First-principles data

## PtSnSe in P213
r2SCAN results
second-order elastic constant C11: 215 GPa
second-order elastic constant C12: 67.3 GPa
second-order elastic constant C44: 53.8 GPa